{"compound": "polar orthorhombic (Pca21) ZrO2 with Si on 3.12% of the cation sites", "system": "stress-free, one quasi-random Zr31SiO64 cell, uniform polarization reversal through the tetragonal structure", "method": "DFT-LDA", "remark": "the same calculation in r2SCAN+rVV10 missed its lab check; real films switch at far lower fields", "theoretical intrinsic coercivity from the steepest slope of the polarization-reversal path, forward [MV/cm]": 11.2, "E_c,int from the path's maximum slope, backward direction [MV/cm]": 11.1}
{"compound": "polar Pca2₁ phase of Hf0.5Zr0.5O2 with 6.25 cat.% Y and compensating vacancies on 1.56% of O sites", "system": "(111) film at -2% biaxial strain, one quasi-random Hf15Zr15Y2O63 cell, uniform polarization reversal with the polar and spacer layers swapping roles", "method": "DFT-LDA", "remark": "the same calculation in r2SCAN+rVV10 missed its lab check; real films switch at far lower fields", "theoretical intrinsic coercivity from the steepest slope of the polarization-reversal path, forward [MV/cm]": 8.1, "E_c,int from the path's maximum slope, backward direction [MV/cm]": 6.0}
{"compound": "polar Pca2₁ phase of Hf0.5Zr0.5O2 with 3.12 cat.% Co and compensating vacancies on 1.56% of O sites", "system": "stress-free, one quasi-random Zr16Hf15CoO63 cell, uniform polarization reversal with the polar and spacer layers swapping roles", "method": "r2SCAN meta-GGA", "remark": "the same calculation in r2SCAN+rVV10 missed its lab check; real films switch at far lower fields", "theoretical intrinsic coercivity from the steepest slope of the polarization-reversal path, forward [MV/cm]": 11.8, "E_c,int from the path's maximum slope, backward direction [MV/cm]": 10.3}
{"compound": "calcium- and zirconium-codoped wurtzite AlN, with 8.33% and 8.33% of cation sites occupied, respectively", "system": "stress-free, one quasi-random Al40Ca4Zr4N48 cell, uniform polarization reversal through the layered hexagonal structure", "method": "r2SCAN meta-GGA", "remark": "the same calculation in r2SCAN+rVV10 missed its lab check; real films switch at far lower fields", "theoretical intrinsic coercivity from the steepest slope of the polarization-reversal path, forward [MV/cm]": 25.2, "E_c,int from the path's maximum slope, backward direction [MV/cm]": 23.6}
{"compound": "polar orthorhombic (Pca21) HfO2 with Y on 6.25% of the cation sites and Ta on 6.25% of the cation sites", "system": "stress-free, one quasi-random Hf28Y2Ta2O64 cell, uniform polarization reversal with the polar and spacer layers swapping roles", "method": "r2SCAN+rVV10", "remark": "this method missed its lab check; another path to the same state is lower; real films switch at far lower fields", "theoretical intrinsic coercivity from the steepest slope of the polarization-reversal path, forward [MV/cm]": 15.2, "E_c,int from the path's maximum slope, backward direction [MV/cm]": 15.2}
{"compound": "w-AlN:B with B at 8.33% of cation sites", "system": "(0001) film at 0% biaxial strain, one quasi-random Al44B4N48 cell, uniform polarization reversal through the layered hexagonal structure", "method": "DFT (PBEsol)", "remark": "the same calculation in r2SCAN+rVV10 missed its lab check; real films switch at far lower fields", "theoretical intrinsic coercivity from the steepest slope of the polarization-reversal path, forward [MV/cm]": 33.9, "E_c,int from the path's maximum slope, backward direction [MV/cm]": 34.2}
{"compound": "polar orthorhombic (Pca21) HfO2 with In on 6.25% of the cation sites and Ta on 6.25% of the cation sites", "system": "stress-free, one quasi-random Hf28In2Ta2O64 cell, uniform polarization reversal through the tetragonal structure", "method": "DFT (PBEsol)", "remark": "the same calculation in r2SCAN+rVV10 missed its lab check; real films switch at far lower fields", "theoretical intrinsic coercivity from the steepest slope of the polarization-reversal path, forward [MV/cm]": 17.1, "E_c,int from the path's maximum slope, backward direction [MV/cm]": 17.3}
{"compound": "polar orthorhombic (Pca21) HfO2 with Cd on 9.38% of the cation sites and compensating vacancies on 4.69% of the O sites", "system": "stress-free, one quasi-random Hf29Cd3O61 cell, uniform polarization reversal with oxygen crossing the cation planes, through Pbcm", "method": "DFT (PBEsol)", "remark": "the same calculation in r2SCAN+rVV10 missed its lab check; includes an atom's hop to another site; real films switch at far lower fields", "theoretical intrinsic coercivity from the steepest slope of the polarization-reversal path, forward [MV/cm]": 18.7, "E_c,int from the path's maximum slope, backward direction [MV/cm]": 19.5}
{"compound": "polar Pca2₁ phase of HfO2 with 3.12 cat.% Ba and compensating vacancies on 1.56% of O sites", "system": "(001) film at -2% biaxial strain, one quasi-random Hf31BaO63 cell, uniform polarization reversal through the tetragonal structure", "method": "DFT (PBEsol)", "remark": "the same calculation in r2SCAN+rVV10 missed its lab check; the tetragonal structure is distorted; real films switch at far lower fields", "theoretical intrinsic coercivity from the steepest slope of the polarization-reversal path, forward [MV/cm]": 22.8, "E_c,int from the path's maximum slope, backward direction [MV/cm]": 10.6}
{"compound": "ZrO2 (Pca2₁) doped with Ti at 6.25% of the cation sublattice", "system": "(001) film at -2% biaxial strain, one quasi-random Zr30Ti2O64 cell, uniform polarization reversal through the tetragonal structure", "method": "DFT (PBEsol)", "remark": "the same calculation in r2SCAN+rVV10 missed its lab check; real films switch at far lower fields", "theoretical intrinsic coercivity from the steepest slope of the polarization-reversal path, forward [MV/cm]": 9.9, "E_c,int from the path's maximum slope, backward direction [MV/cm]": 11.0}
{"compound": "polar orthorhombic (Pca21) HfO2 with Sn on 3.12% of the cation sites", "system": "stress-free, one quasi-random Hf31SnO64 cell, uniform polarization reversal with the polar and spacer layers swapping roles", "method": "DFT-LDA", "remark": "the same calculation in r2SCAN+rVV10 missed its lab check; real films switch at far lower fields", "theoretical intrinsic coercivity from the steepest slope of the polarization-reversal path, forward [MV/cm]": 20.8, "E_c,int from the path's maximum slope, backward direction [MV/cm]": 20.8}
{"compound": "w-GaN:B with B at 4.17% of cation sites", "system": "(0001) film at -2% biaxial strain, one quasi-random Ga46B2N48 cell, uniform polarization reversal through the layered hexagonal structure", "method": "DFT (PBEsol)", "remark": "the same calculation in r2SCAN+rVV10 missed its lab check; real films switch at far lower fields", "theoretical intrinsic coercivity from the steepest slope of the polarization-reversal path, forward [MV/cm]": 47.9, "E_c,int from the path's maximum slope, backward direction [MV/cm]": 47.7}
{"compound": "polar Pca2₁ phase of ZrO2 with 3.12 cat.% Mg and compensating vacancies on 1.56% of O sites", "system": "(001) film at -2% biaxial strain, one quasi-random Zr31MgO63 cell, uniform polarization reversal with oxygen crossing the cation planes, through Pbcm", "method": "DFT-LDA", "remark": "the same calculation in r2SCAN+rVV10 missed its lab check; real films switch at far lower fields", "theoretical intrinsic coercivity from the steepest slope of the polarization-reversal path, forward [MV/cm]": 14.6, "E_c,int from the path's maximum slope, backward direction [MV/cm]": 14.6}
{"compound": "polar orthorhombic (Pca21) HfO2 with La on 3.12% of the cation sites and Ta on 3.12% of the cation sites", "system": "stress-free, one quasi-random Hf30LaTaO64 cell, uniform polarization reversal through the tetragonal structure", "method": "DFT-LDA", "remark": "the same calculation in r2SCAN+rVV10 missed its lab check; real films switch at far lower fields", "theoretical intrinsic coercivity from the steepest slope of the polarization-reversal path, forward [MV/cm]": 17.0, "E_c,int from the path's maximum slope, backward direction [MV/cm]": 17.1}
{"compound": "ZrO2 (polar orthorhombic, No. 29) doped with Gd on 6.25% of cation sites and F on 3.12% of anion sites", "system": "stress-free, one quasi-random Zr30Gd2O62F2 cell, uniform polarization reversal through the tetragonal structure", "method": "DFT (PBEsol)", "remark": "the same calculation in r2SCAN+rVV10 missed its lab check; real films switch at far lower fields", "theoretical intrinsic coercivity from the steepest slope of the polarization-reversal path, forward [MV/cm]": 8.9, "E_c,int from the path's maximum slope, backward direction [MV/cm]": 8.8}
{"compound": "w-GaN:Er with Er at 50% of cation sites", "system": "stress-free, one quasi-random Ga24Er24N48 cell, uniform polarization reversal through the layered hexagonal structure", "method": "DFT-LDA", "remark": "the same calculation in r2SCAN+rVV10 missed its lab check; real films switch at far lower fields", "theoretical intrinsic coercivity from the steepest slope of the polarization-reversal path, forward [MV/cm]": 11.9, "E_c,int from the path's maximum slope, backward direction [MV/cm]": 12.4}
{"compound": "w-GaN:B with B at 8.33% of cation sites", "system": "(0001) film at 0% biaxial strain, one quasi-random Ga44B4N48 cell, uniform polarization reversal through the layered hexagonal structure", "method": "r2SCAN+rVV10", "remark": "this method missed its lab check; real films switch at far lower fields", "theoretical intrinsic coercivity from the steepest slope of the polarization-reversal path, forward [MV/cm]": 39.4, "E_c,int from the path's maximum slope, backward direction [MV/cm]": 40.1}
{"compound": "polar orthorhombic (Pca21) HfO2 with Ti on 6.25% of the cation sites", "system": "(111) film at -1% biaxial strain, one quasi-random Hf30Ti2O64 cell, uniform polarization reversal through the tetragonal structure", "method": "r2SCAN meta-GGA", "remark": "the same calculation in r2SCAN+rVV10 missed its lab check; the tetragonal structure is distorted; real films switch at far lower fields", "theoretical intrinsic coercivity from the steepest slope of the polarization-reversal path, forward [MV/cm]": 13.6, "E_c,int from the path's maximum slope, backward direction [MV/cm]": 13.5}
{"compound": "ZrO2 (Pca2₁) doped with Ce at 12.5% of the cation sublattice", "system": "stress-free, one quasi-random Zr28Ce4O64 cell, uniform polarization reversal with oxygen crossing the cation planes, through Pbcm", "method": "DFT-LDA", "remark": "the same calculation in r2SCAN+rVV10 missed its lab check; real films switch at far lower fields", "theoretical intrinsic coercivity from the steepest slope of the polarization-reversal path, forward [MV/cm]": 13.4, "E_c,int from the path's maximum slope, backward direction [MV/cm]": 13.4}
{"compound": "polar orthorhombic (Pca21) HfO2 with Ca on 3.12% of the cation sites and compensating vacancies on 1.56% of the O sites", "system": "(111) film at -3% biaxial strain, one quasi-random Hf31CaO63 cell, uniform polarization reversal with oxygen crossing the cation planes, through Pbcm", "method": "DFT (PBEsol)", "remark": "the same calculation in r2SCAN+rVV10 missed its lab check; real films switch at far lower fields", "theoretical intrinsic coercivity from the steepest slope of the polarization-reversal path, forward [MV/cm]": 17.2, "E_c,int from the path's maximum slope, backward direction [MV/cm]": 21.6}
{"compound": "polar Pca2₁ phase of HfO2 with 12.5 cat.% Sm and compensating vacancies on 3.12% of O sites", "system": "stress-free, one quasi-random Hf28Sm4O62 cell, uniform polarization reversal with the polar and spacer layers swapping roles", "method": "r2SCAN+rVV10", "remark": "this method missed its lab check; real films switch at far lower fields", "theoretical intrinsic coercivity from the steepest slope of the polarization-reversal path, forward [MV/cm]": 10.0, "E_c,int from the path's maximum slope, backward direction [MV/cm]": 1.9}
{"compound": "HfO2 (Pca2₁) doped with Ce at 12.5% of the cation sublattice", "system": "stress-free, one quasi-random Hf28Ce4O64 cell, uniform polarization reversal with oxygen crossing the cation planes, through Pbcm", "method": "r2SCAN meta-GGA", "remark": "the same calculation in r2SCAN+rVV10 missed its lab check; real films switch at far lower fields", "theoretical intrinsic coercivity from the steepest slope of the polarization-reversal path, forward [MV/cm]": 16.8, "E_c,int from the path's maximum slope, backward direction [MV/cm]": 16.7}
{"compound": "Hf0.5Zr0.5O2 (polar orthorhombic, No. 29) doped with Ga on 6.25% of cation sites and F on 3.12% of anion sites", "system": "stress-free, one quasi-random Hf15Zr15Ga2O62F2 cell, uniform polarization reversal with oxygen crossing the cation planes, through Pbcm", "method": "r2SCAN meta-GGA", "remark": "the same calculation in r2SCAN+rVV10 missed its lab check; real films switch at far lower fields", "theoretical intrinsic coercivity from the steepest slope of the polarization-reversal path, forward [MV/cm]": 13.4, "E_c,int from the path's maximum slope, backward direction [MV/cm]": 13.7}
{"compound": "wurtzite AlN with In on 25% of the cation sites, with the dopants filling adjacent basal planes in turn", "system": "stress-free, Al36In12N48 cell, uniform polarization reversal through the layered hexagonal structure", "method": "r2SCAN meta-GGA", "remark": "the same calculation in r2SCAN+rVV10 missed its lab check; real films switch at far lower fields", "theoretical intrinsic coercivity from the steepest slope of the polarization-reversal path, forward [MV/cm]": 40.8, "E_c,int from the path's maximum slope, backward direction [MV/cm]": 40.8}
{"compound": "Hf0.5Zr0.5O2 in the polar orthorhombic Pca2_1 phase", "system": "(111) film at -3% biaxial strain, one quasi-random Hf16Zr16O64 cell, uniform polarization reversal through the tetragonal structure", "method": "DFT (PBEsol)", "remark": "the same calculation in r2SCAN+rVV10 missed its lab check; the tetragonal structure is distorted; real films switch at far lower fields", "theoretical intrinsic coercivity from the steepest slope of the polarization-reversal path, forward [MV/cm]": 13.1, "E_c,int from the path's maximum slope, backward direction [MV/cm]": 11.1}
{"compound": "polar Pca2₁ phase of HfO2 with 3.12 cat.% Mg and compensating vacancies on 1.56% of O sites", "system": "(001) film at +3% biaxial strain, one quasi-random Hf31MgO63 cell, uniform polarization reversal with the polar and spacer layers swapping roles", "method": "r2SCAN+rVV10", "remark": "this method missed its lab check; the path passes a structure below both polar states; real films switch at far lower fields", "theoretical intrinsic coercivity from the steepest slope of the polarization-reversal path, forward [MV/cm]": 35.9, "E_c,int from the path's maximum slope, backward direction [MV/cm]": 32.0}
{"compound": "wurtzite GaN with Sc on 8.33% of the cation sites", "system": "(0001) film at -2% biaxial strain, one quasi-random Ga44Sc4N48 cell, uniform polarization reversal through the layered hexagonal structure", "method": "DFT-LDA", "remark": "the same calculation in r2SCAN+rVV10 missed its lab check; real films switch at far lower fields", "theoretical intrinsic coercivity from the steepest slope of the polarization-reversal path, forward [MV/cm]": 52.1, "E_c,int from the path's maximum slope, backward direction [MV/cm]": 52.3}
{"compound": "12.5% Ce-substituted polar orthorhombic ZrO2 (space group Pca21), clustered dopant configuration", "system": "stress-free, Zr28Ce4O64 cell, uniform polarization reversal with the polar and spacer layers swapping roles", "method": "r2SCAN+rVV10", "remark": "this method missed its lab check; real films switch at far lower fields", "theoretical intrinsic coercivity from the steepest slope of the polarization-reversal path, forward [MV/cm]": 6.7, "E_c,int from the path's maximum slope, backward direction [MV/cm]": 4.3}
{"compound": "w-Al0.83Sc0.17N:La with La at 16.7% of cation sites", "system": "stress-free, one quasi-random Al32Sc8La8N48 cell, uniform polarization reversal through the layered hexagonal structure", "method": "r2SCAN+rVV10", "remark": "this method missed its lab check; real films switch at far lower fields", "theoretical intrinsic coercivity from the steepest slope of the polarization-reversal path, forward [MV/cm]": 23.4, "E_c,int from the path's maximum slope, backward direction [MV/cm]": 33.8}
{"compound": "wurtzite AlN with Zn on 25% of the cation sites and Si on 25% of the cation sites", "system": "stress-free, one quasi-random Al24Zn12Si12N48 cell, uniform polarization reversal through the layered hexagonal structure", "method": "DFT (PBEsol)", "remark": "the same calculation in r2SCAN+rVV10 missed its lab check; real films switch at far lower fields", "theoretical intrinsic coercivity from the steepest slope of the polarization-reversal path, forward [MV/cm]": 41.2, "E_c,int from the path's maximum slope, backward direction [MV/cm]": 39.4}
{"compound": "ZrO2 (Pca2₁) doped with Ce at 6.25% of the cation sublattice", "system": "(001) film at 0% biaxial strain, one quasi-random Zr30Ce2O64 cell, uniform polarization reversal with oxygen crossing the cation planes, through Pbcm", "method": "r2SCAN+rVV10", "remark": "this method missed its lab check; real films switch at far lower fields", "theoretical intrinsic coercivity from the steepest slope of the polarization-reversal path, forward [MV/cm]": 13.4, "E_c,int from the path's maximum slope, backward direction [MV/cm]": 13.4}
{"compound": "Hf0.5Zr0.5O2 (polar orthorhombic, No. 29) doped with Y on 6.25% of cation sites and F on 3.12% of anion sites", "system": "stress-free, one quasi-random Hf15Zr15Y2O62F2 cell, uniform polarization reversal with the polar and spacer layers swapping roles", "method": "r2SCAN+rVV10", "remark": "this method missed its lab check; real films switch at far lower fields", "theoretical intrinsic coercivity from the steepest slope of the polarization-reversal path, forward [MV/cm]": 12.9, "E_c,int from the path's maximum slope, backward direction [MV/cm]": 9.1}